## CaNbSbO6 (space group Cm)
r2SCAN+D3(BJ)-ATM results
remark: doubtful: it includes the strain energy of another functional's geometry
formation energy referenced to the C2/m phases of CaNb2O6 and CaSb2O6: 20.42 meV/atom